Simulation summary

When triclinic magnesium vanadium oxide (MgVO3) (space group P-1, triclinic) is calculated with DFT (PBE), the modulus of rigidity (G) is 78 GPa and the Young's modulus (Y) is 201 GPa.

We ran r2SCAN meta-GGA on tetragonal AlSb2O6 (space group P42/mnm, tetragonal) and found that its modulus of rigidity (G) is 65 GPa and its Young's modulus (Y) is 175 GPa.

When tetragonal palladium indium telluride (PdIn2Te4) (space group I4/m, tetragonal) is calculated with r2SCAN meta-GGA, the modulus of rigidity (G) is 16 GPa and the Young's modulus (Y) is 38 GPa.

When tetragonal Rh-Pd-Be compound RhPd2Be2 (space group I4/mmm, tetragonal) is calculated with r2SCAN meta-GGA, the modulus of rigidity (G) is 79 GPa and the Young's modulus (Y) is 210 GPa.